alpha-Al2O3 [R-3c, rhombohedral], As_Al defect, charge -1, spin 1/2, about C3 symmetry, nucleus: Al with 6 O at 1.85 to 1.99 Å, 4.63 Å from the atom with the most spin, mean of 3 alike by PBEsol on HSE06 geometries => ²⁷Al quadrupolar coupling constant 2.40 MHz, ∫(ρ↑ − ρ↓) dV over the atom's Voronoi cell 0.002 electrons